Calculated properties

compound & case & theory & remark & eQV_zz/h for ⁶¹Ni [MHz] \\
\hline
monoclinic HfO$_{2}$ & point defect $\mathrm{Ni_{Hf}}$, charge 0, spin 1, about C1 symmetry, nucleus: Ni with 6 O at 1.86 to 2.18 Å, part of the defect and with the most spin & PBEsol on HSE06 geometries & not checked against measurements; the ground state is unsure; not a gapped ground state in this method & -24.3 \\